First-principles data

r2SCAN+rVV10 gives a TaB(111)/GaGeTe(0001) junction (remark: this method failed a lab check: work of separation) a W_sep of 0.890 J/m^2.
r2SCAN+rVV10 gives a KF(100)/SrSb2O6(10-12) junction a W_sep of 0.595 J/m^2, a shortest interatomic distance across the interface of 2.15 Å and an interfacial dipole shift of -2.45 eV.
r2SCAN+rVV10 gives I-43d Y2C3(100) on Fm-3m TiN(100) a W_sep of 1.23 J/m^2, a shortest interatomic distance across the interface of 1.95 Å and a Φ(Y2C3) − Φ(TiN) of 0.116 eV.
r2SCAN+rVV10 gives an InF3(10-14)/rhombohedral Al2O3(11-23) junction a W_sep of 2.20 J/m^2, a shortest interatomic distance across the interface of 1.72 Å and an interfacial dipole shift of 1.61 eV.
r2SCAN+rVV10 predicts that a Cu2ZnSnSe4(100)/ZnAl2O4(100) junction has a W_sep of 1.41 J/m^2 and a shortest interatomic distance across the interface of 1.97 Å.
r2SCAN+rVV10 predicts that In(101) on AlF3(11−20) (rhombohedral trifluoride structure) (remark: this method failed a lab check: a work of adhesion's change between two substrates) has a W_sep of 0.190 J/m^2, a W_adh (upper limit 2 × metal surface energy) of 0.195 J/m^2 and a contact angle θ of 129 °.
r2SCAN+rVV10 predicts that a TaN(10-11) (P-62m)/NaNO3(10-11) junction (remark: this method failed a lab check: work of separation) has a W_sep of 2.51 J/m^2.
r2SCAN+rVV10 gives a LaCuOSe(100)/ZnSe(110) junction, coincidence cell 2 a W_sep of 0.496 J/m^2, a shortest interatomic distance across the interface of 2.49 Å and an interfacial dipole shift of -1.13 eV.
r2SCAN+rVV10 gives Co(0001) on HfO2(−111) (baddeleyite structure) (remark: this method failed a lab check: a work of adhesion's change between two substrates) a W_sep of 1.41 J/m^2, a W_adh (upper limit 2 × metal surface energy) of 1.41 J/m^2 and a contact angle θ of 117 °.
r2SCAN+rVV10 predicts that a Ta2C(10-10)/LaP(100) junction (remark: this method failed a lab check: work of separation) has a W_sep of 2.70 J/m^2.
r2SCAN+rVV10 gives Fm-3m Rh(110) on P31c Si3N4(10-10) (remark: this method failed a lab check: work of separation) a W_sep of 3.06 J/m^2.
r2SCAN+rVV10 predicts that Fm-3m CaTe(100) on I4/mmm Ca4P2O(001) has a W_sep of 1.11 J/m^2, a shortest interatomic distance across the interface of 2.98 Å and an interfacial dipole shift of 1.01 eV.